DFT results

Q: What does CCSD(T)//ωB97X-D3(BJ) give for the gas-phase dissociative ionization e⁻ + RhCp(CO) → RhCp⁺ + CO + 2 e⁻ (remark: not checked against measurements; some of this molecule's thresholds have a large triples correction; a ground state's spin is unsure)?
A: The thermochemical threshold energy at 0 K is 8.50 eV.